bare (0001) face of ruthenium, reaction Hf(NEtMe)4 → C12H31HfN4* + H* (by C-H scission; Hf(NEtMe)4 = tetrakis(ethylmethylamido)hafnium), supercell area 1.01 nm², p$_{gas}$ = 10 Pa; transition-state theory on rev-vdW-DF2//r²SCAN+rVV10 (remark: this method missed its lab check on sticking probabilities; crowded by its periodic images); Arrhenius activation energy of the reaction from the adsorbed state (250 °C) 0.28 eV; log10 of the rate constant of the reaction from the adsorbed state in s⁻¹ (250 °C) 10.4; log10 of the reverse rate constant in s⁻¹ (250 °C) 4.5; log10 of the reaction probability per collision (250 °C) 0.0
Cu$_{2}$O(100) with 5.6 bridging OH per 100 Å² (model for the native oxide on copper), reaction O-H* + HfCl4 → O-HfCl3* + HCl at a full inhibitor layer of bis(dimethylamino)dimethylsilane (bound by SiMe2(NMe2)2 + H* → SiC4H12N* + C2H7N; 1.4 per nm²), supercell area 1.43 nm², p$_{gas}$ = 10 Pa; transition-state theory on rev-vdW-DF2//r²SCAN+rVV10 (remark: not checked against measurements; with estimated vibrations); Arrhenius activation energy of the reaction from the adsorbed state (250 °C) 1.04 eV; log10 of the rate constant of the reaction from the adsorbed state in s⁻¹ (250 °C) 3.1; log10 of the reverse rate constant in s⁻¹ (250 °C) 10.6; log10 of the reaction probability per collision (250 °C) -2.8